Computed values

Compound & Case & Functional & Remark & Result \\
\hline
amorphous InGaZnO_x (In/Ga/Zn molar ratio 2/1/1) & In atom (neighbours O at 2.08, 2.11, 2.20, 2.20 and 2.32 Å; nearest metal Zn at 3.14 Å; 2.27 Å from the defect) at an O vacancy (charge +1; the missing O was bonded to 2 In and 2 Zn; nearest metals Zn at 2.2 Å, In at 2.2 Å, In at 2.3 Å, Zn at 2.5 Å and Zn at 3.5 Å) & LAK on r²SCAN geometries & not checked against measurements; a learned potential made the glass; it may ionize in a larger cell; the isotropic part lacks core polarization; this form is never the stable one in HSE06 & isotropic hyperfine parameter a for In-115 851 MHz; principal hyperfine parameter Aii of ¹¹⁵In (smallest in magnitude) 820 MHz; ¹¹⁵In hyperfine interaction along the principal axis of second-strongest coupling 822 MHz; principal ¹¹⁵In hyperfine coupling constant of greatest magnitude 912 MHz \\
a-In-Ga-O (cation ratio In:Ga = 3:1) & Ga atom (bonded to 4 O at 1.83 to 1.91 Å) (the higher in coupling of 2 such), pristine structure from quench run 3 & HSE06 on r²SCAN geometries & such values missed their lab check; a learned potential made the glass; the sign means little, as η is near 1 & quadrupole interaction constant C_Q of the ⁷¹Ga nucleus 11.2 MHz \\